Computed values

anisotropic Eliashberg theory in r²SCAN predicts that Ti5Ge3 in #193 has an anisotropic Migdal–Eliashberg critical temperature Tc calculated with r²SCAN of 0.0 K.

anisotropic Eliashberg theory in r²SCAN gives Nb3TiC4 in #65 an anisotropic Migdal–Eliashberg critical temperature Tc calculated with r²SCAN of 11.3 K.

anisotropic Eliashberg theory in r²SCAN gives YMgCu4 in F-43m an anisotropic Migdal–Eliashberg critical temperature Tc calculated with r²SCAN of 0.0 K.

anisotropic Eliashberg theory in r²SCAN gives OsLa3 in #62 an anisotropic Migdal–Eliashberg critical temperature Tc calculated with r²SCAN of 6.2 K.